Computed values

Crystal & Space group & Case & observed & Method & Remark & Result \\
\hline
MgCdGe2As4 & P1 & - & - & LDA & doubtful: the gap is so narrow that the bands may be crossed or inverted & calculated VBM–CBM gap 0.09 eV \\
HgS & R3m & in the unit cell of CdS & unstrained HgS (hexagonal, P3121): band gap 2.0 eV (300 K) & HSE06 & - & calculated VBM–CBM gap 0.49 eV \\
AsInNa & C2/m & - & - & PET-MAD-S 1.6 (machine-learned potential) & - & ΔH$_{f}$ -0.49 eV/atom \\
Ag$_{2}$Ba$_{3}$P$_{4}$ & C2/m & - & - & HISS & - & volume per atom 25.0 Å^3/atom \\